{"formula": "triclinic Sc₄La₃BiO₁₂", "sg": "#1", "xc": "DFT (r2SCAN)", "mean electronic relative permittivity": 4.858, "long-wavelength refractive index (mean over directions)": 2.204}
{"formula": "cubic BaSrScSbO₆", "sg": "#216", "xc": "DFT (r2SCAN)", "mean electronic relative permittivity": 4.036, "long-wavelength refractive index (mean over directions)": 2.009, "birefringence (extraordinary less ordinary index)": 0.000}
{"formula": "ScCd3AlO6", "sg": "R3m", "case": "on the lattice of ScZn3AlO6", "xc": "DFT (PBEsol)", "remark": "doubtful", "mean electronic relative permittivity": 4.821, "long-wavelength refractive index (mean over directions)": 2.196}
{"formula": "monoclinic ordered Mg₀.₅Hg₀.₅O", "sg": "#15", "xc": "DFT (PBEsol)", "mean electronic relative permittivity": 5.326, "long-wavelength refractive index (mean over directions)": 2.308}
{"formula": "chalcopyrite BeSiAs₂", "sg": "#122", "xc": "SOGGA", "remark": "doubtful", "mean electronic relative permittivity": 11.07, "long-wavelength refractive index (mean over directions)": 3.328}
{"formula": "LuScGe2O7", "sg": "C2", "xc": "r²SCAN+D3(BJ)", "mean electronic relative permittivity": 3.480, "long-wavelength refractive index (mean over directions)": 1.865}
{"formula": "monoclinic Mg₂Sn₂Se₃Te", "sg": "#8", "case": "biaxial ε∥ = -2%, (100) plane", "xc": "DFT (PBEsol)", "remark": "doubtful", "mean electronic relative permittivity": 19.19, "long-wavelength refractive index (mean over directions)": 4.381}
{"formula": "triclinic MgZn₃Si₄As₈", "sg": "#1", "xc": "DFT (PBEsol)", "remark": "doubtful", "mean electronic relative permittivity": 12.01, "long-wavelength refractive index (mean over directions)": 3.465}
{"formula": "monoclinic Mg₂Si₂PSb₃", "sg": "#5", "xc": "DFT (PBEsol)", "remark": "doubtful", "mean electronic relative permittivity": 12.58, "long-wavelength refractive index (mean over directions)": 3.547}
{"formula": "orthorhombic Li₂Se", "sg": "#43", "xc": "EV93", "mean electronic relative permittivity": 4.539, "long-wavelength refractive index (mean over directions)": 2.130}
{"formula": "Cs3TlCl4", "sg": "I4/mmm", "xc": "DFT (PBEsol)", "mean electronic relative permittivity": 2.900, "long-wavelength refractive index (mean over directions)": 1.703, "birefringence (extraordinary less ordinary index)": -0.004}
{"formula": "cubic Be₄SO₇", "sg": "#216", "xc": "DFT (PBEsol)", "remark": "doubtful", "mean electronic relative permittivity": 3.459, "mean lattice thermal conductivity at 300 K [W/(m K)]": 44.13, "mean lattice thermal conductivity at 300 K with a single isotope of each element [W/(m K)]": 44.28, "long-wavelength refractive index (mean over directions)": 1.860}
{"formula": "tetragonal Rb₂NbSeBr₅", "sg": "#107", "xc": "DFT (r2SCAN)", "mean electronic relative permittivity": 3.855, "long-wavelength refractive index (mean over directions)": 1.963}
{"formula": "Sr2SnSe3", "sg": "P-3m1", "xc": "DFT (PBEsol)", "remark": "doubtful", "mean electronic relative permittivity": 7.926, "long-wavelength refractive index (mean over directions)": 2.815}
{"formula": "monoclinic SrGa₂O₄", "sg": "#5", "xc": "r²SCAN+D3(BJ)", "mean electronic relative permittivity": 3.171, "long-wavelength refractive index (mean over directions)": 1.781}
{"formula": "BeZn4SeTe4", "sg": "Imm2", "case": "+1.5% biaxial strain in the (100) plane", "xc": "DFT (PBEsol)", "remark": "doubtful", "mean electronic relative permittivity": 8.509, "long-wavelength refractive index (mean over directions)": 2.917}